Calculated properties

Calculations on VCr<sub>3</sub>AlS<sub>8</sub> in R3m, rhombohedral with r²SCAN yield an avg. Bader vol. (Al) of 5.5 Å³, an avg. Bader vol. (Cr) of 9.5 Å³, an avg. Bader vol. (V) of 9.1 Å³ and an avg. Bader vol. (S) of 24.3 Å³.